Computed values

formula  symmetry  case  theory  remark  result
α-CF4  C2/c  +0.5% biaxial strain in the (001) plane  evGW0@r2SCAN  -  theoretical VBM–CBM gap 15.18 eV
Cd4ZnSTeSe3  C2  +1.6% uniaxial strain along [010]  Stillinger-Weber (force field)  -  average volume per atom 27.4 Å3/atom
C4H6O4  P2_1/c  -  vdW-DF2  -  theoretical minimum direct energy gap 3.293 eV
Mo3SSe5  Cm  +1.5% biaxial strain in the (001) plane  MACE-MPA-0+D3(BJ) (machine-learned potential)  -  energy relative to the unstrained structure 3.745 meV/atom; average of the two in-plane principal stresses (tension taken as positive) 1.946 GPa
Ag12In3Bi  Im-3m  -2.4% uniaxial strain along [001]  r2SCAN  doubtful: the k-mesh, or the interpolation on it, may be too coarse  DOS near EF (about ±0.4 eV) 0.297 states/eV per atom
TiRhCoGe  R3m  (0001)-plane biaxial strain: -0.8%  r2SCAN  -  magnetic moment per atom 0.00 μB per atom
In7N3P3As  Imm2  -  PET-OMAD-S (machine-learned potential)  -  modulus of rigidity (Hill average) 33.68 GPa; E_Hill 89.24 GPa; VRH Poisson's ratio 0.325; HV (empirical estimate) 5.086 GPa; longitudinal wave speed cL in a polycrystal 4.761 km s⁻¹; shear sound speed (polycrystalline) 2.426 km s⁻¹
MoPt  Pmma  +3% biaxial strain in the (001) plane  r2SCAN  -  theoretical VBM–CBM gap 0.00 eV
Ga4PAsSb2  Amm2  P = 0.5 GPa  r2SCAN+rVV10  -  theoretical minimum direct energy gap 0.336 eV
GeTeS4  P2/m  -  r2SCAN+rVV10  doubtful: it includes the strain energy of another functional's geometry  enthalpy of formation -0.12 eV per atom
Y4AlSiNO8  P21/c  -  MACE-MPA-0 (machine-learned potential)  -  modulus of rigidity (Hill average) 63.66 GPa; E_Hill 164.5 GPa; VRH Poisson's ratio 0.292; longitudinal wave speed cL in a polycrystal 6.998 km s⁻¹; shear sound speed (polycrystalline) 3.795 km s⁻¹; Debye characteristic temperature from elastic data 525.0 K
TaMo2S3Se3  Cm  (001)-plane biaxial strain: +1.5%  rev-vdW-DF2  -  average volume per atom 20.0 Å3/atom